Simulation summary

Within DFT-r2SCAN, LaCdSbS (space group #166) is found to have a density of 5.812 g/cm³, a mean distance to the nearest neighbour of 2.864 Å, a lattice constant a of 4.736 Å, a lattice constant c of 35.75 Å and a mean distance from the Cd site to its 4 nearest neighbours of 2.919 Å. Within DFT-r2SCAN, TaCr8 (space group I4/mmm) is found to have a density of states within about 0.2 eV of the Fermi level of 0.565 states/eV per atom. C8H6N2O2Te4 (space group #2) was studied in rVV10, where its volume equals 14.6 Å³/atom. Within DFT-r2SCAN, RbNbCl6 (rubidium niobium chloride) (space group #12) (remark: doubtful) is found to have a hole mass (harmonic mean over directions) of 1.736 m_e. Ca2Mg2SiGe (space group #26) was studied in B3LYP (remark: doubtful), where its theoretical band gap equals 0.81 eV. Within DFT-HSE06, K3TaSeTe3 (space group Cm) (Cm order with 44% unlike pairs) is found to have a theoretical band gap of 2.14 eV. anatase hafnium oxide (space group #141) was studied in LDA (VWN) (remark: doubtful: it includes the strain energy of another functional's geometry), where its energy relative to the fluorite structure equals 11.36 meV/atom. Within DFT-PBEsol, Hf2ZrSiSe8 (space group #111) is found to have a theoretical smallest direct gap of 0.194 eV.